| compound | symmetry | system | method | result |
|---|---|---|---|---|
| (1 1 0) Ca1 Ga5 Sc4 surface | P4/mmm | film thickness 4.8 Å | r2SCAN meta-GGA | mean NN distance 2.883 Å; separation of the film's two opposite outermost atomic planes 2.960 Å; shortest interatomic contact 2.810 Å |
| Nb8V2Mo | - | (100) film, about 8 Å thick (on the ordered crystal's own axes), with Ti for the outermost V | DFT (PBEsol) | mean NN distance 2.694 Å; thickness excluding van der Waals radii 6.500 Å; nearest-neighbor distance between a substituted site and the rest of the film 2.640 Å |
| (0 1 0) Ge3 Se3 Sn1 Te1 surface | Cm | film thickness 10.1 Å | r2SCAN meta-GGA | mean NN distance 2.560 Å; separation of the film's two opposite outermost atomic planes 8.290 Å; shortest interatomic contact 2.322 Å |
| (1 0 0) Pb3 Se1 Sn2 Te4 surface | Imm2 | film thickness 4.5 Å | r2SCAN meta-GGA | mean NN distance 2.924 Å; separation of the film's two opposite outermost atomic planes 2.131 Å; shortest interatomic contact 2.726 Å |